Q: What does DFT (r2SCAN) give for a neutral In vacancy (site 2 of 2) in InGaAl2N4 (space group P3m1) (48-atom cell, from the pure elements)?
A: The formation energy is 5.51 eV.

Q: What does hybrid DFT (HSE06) give for a neutral Zn self-interstitial in Zn4Mg2S3Se3 (space group Pm) (vs. pure elements, 24 atoms/cell)?
A: The formation energy is 3.06 eV.